First-principles data

amorphous InGaZnO₄ generated with a cooling rate of 3 K/ps, In atom (bonded to 6 O; 3.89 Å from the defect) at interstitial H (charge -1; as H on metal; nearest metals Zn at 1.5 Å, Ga at 2.5 Å, Ga at 2.7 Å, In at 2.9 Å and Ga at 3.0 Å) / LAK on r2SCAN geometries (remark: such values missed their lab check, which had only other elements; a learned potential made the glass; usually not the lowest form at this charge; includes a lasting rearrangement of the glass) / nuclear quadrupole interaction constant C_Q(¹¹⁵In): 205 MHz